With PBEsol, we obtain for Mg4Nb2O9 (P321) (P321 order with 8% unlike pairs) an energy relative to the P$\bar{3}$c1 ordering of 126.7 meV/atom.